Calculated properties

| Formula | Symmetry | Case | Method | Remark | Result |
|---|---|---|---|---|---|
| ZrKCs2OH5 | #107 | uniaxial [100] strain of -0.5% | MACE-MPA-0 (machine-learned potential) | - | strain energy Es 0.047 meV atom⁻¹; uniaxial stress σ (positive in tension) -0.143 GPa |
| ScCo3Al4 | Im-3m | - | PBEsol+DMFT | - | max. long-lived d moment (PM state) 0.310 μB; maximum short-time (τ = 0) d-shell moment 1.420 μB; quasiparticle mass renormalization 1.421 |
| rhombohedral tricalcium silicate | - | uniaxial ε_[0001] = +1%, ε⊥ = 0 | DFT (PBEsol) | without LO-TO splitting | highest-frequency Γ mode without LO–TO splitting 935 cm-1 |
| CuPtHf4 | #123 | - | BLYP | - | electronic DOS in a window of about ±0.2 eV centered on the Fermi energy 0.601 states/eV per atom |
| Cu3AgLa2 | #25 | - | PET-OMat-S (machine-learned potential) | - | cell volume per atom 21.9 Å^3/atom |
| PbCo2Sc | #225 | - | hybrid DFT (HSE06) | doubtful; without LO-TO splitting | highest-frequency Γ mode without LO–TO splitting 238 cm-1 |
| Cd2BeS2Se | #44 | - | DFT (r2SCAN) | - | cell volume per atom 22.4 Å^3/atom |
| Ni3CoNb2Si4 | #21 | - | rMS-RPBEl | - | calculated band-gap energy 0.00 eV |
| Cu2AuBa2 | #166 | using the Ba2RhCu2 cell parameters | DFT (r2SCAN) | - | average nearest-neighbor distance ⟨dNN⟩ 2.783 Å; average distance from the Au site to its 6 nearest neighbors 2.556 Å |
| tin sesquioxide | #14 | - | DFT (PBEsol) | without LO-TO splitting | highest-frequency Γ mode without LO–TO splitting 628 cm-1 |
| W3TiCN3 | #187 | - | BEEF-vdW | - | electronic DOS in a window of about ±0.2 eV centered on the Fermi energy 0.280 states/eV per atom |
| GaAl7Sr2S14 | #1 | - | SevenNet-l3i5 (machine-learned potential) | - | maximum zone-centre phonon frequency ω_max of the modelled cell 486.7 cm-1; formation energy referenced to the C2/c phases of SrGa4S7 and SrAl4S7 -0.414 meV atom⁻¹ |
| SnCaSrO4 | #26 | - | HISS | - | cell volume per atom 13.7 Å^3/atom |
| Zn2In | #12 | - | DFT (PBEsol) | - | lowest Γ-point phonon frequency excluding acoustic modes (imaginary reported as negative) 34.36 cm-1 |
| Hf3S5Te | #146 | - | DFT (LDA) | doubtful: it includes the strain energy of another functional's geometry | formation energy from the elements -1.53 eV per atom |
| InScYN3 | #107 | biaxially strained by +0.8% in the (001) plane | DFT (PBEsol) | - | cell volume per atom 12.9 Å^3/atom |